Calculated properties

Fe4CoGa (space group P4/mmm), (110) surface, 8.1 Å film
functional: HSE12s
remark: doubtful: it includes the strain energy of another functional's geometry
surface energy: 1.61 J/m²

MgAuAg3 (space group Cmcm), (110) surface, 7.9 Å slab
functional: r²SCAN
surface energy: 1.15 J/m²

Nb4AlC2As (space group P-6m2), (11-20) surface, 6.4 Å film
functional: r²SCAN
surface energy: 2.41 J/m²

Zn2CdTe3 (space group Cmc2_1), (100) surface, 13.1 Å slab
functional: r²SCAN+rVV10
surface energy: 0.37 J/m²

Pb8Te (space group I4/mmm), (001) surface, 5.0 Å film
functional: r²SCAN
surface energy: 0.19 J/m²

Sn2HgBi2 (space group P-1), (100) surface, 4.4 Å slab
functional: SCAN+rVV10
remark: doubtful: it includes the strain energy of another functional's geometry
surface energy: 0.48 J/m²

LaFeGe3 (space group I4mm), (100) surface, 6.5 Å slab
functional: PET-OMat-S (machine-learned potential)
surface energy: 1.00 J/m²

BaCuSi (space group P4/nmm), (100) surface, 4.2 Å slab
functional: HSE06
remark: doubtful: it includes the strain energy of another functional's geometry
surface energy: 0.71 J/m²

Ag5Cu4 (space group Fmm2), (100) surface, 7.8 Å slab
functional: MACE-MPA-0 (machine-learned potential)
surface energy: 0.93 J/m²

FeCo2 (space group C2/m), (110) surface, 10.2 Å slab
functional: PBEsol
surface energy: 2.86 J/m²

Y4AlCl5 (space group C2/m), (010) surface, 7.5 Å slab
functional: HISS
remark: doubtful: it includes the strain energy of another functional's geometry
surface energy: 0.65 J/m²

Nb5V (space group C2/m), (010) surface, 6.8 Å slab
functional: PBEsol
surface energy: 2.28 J/m²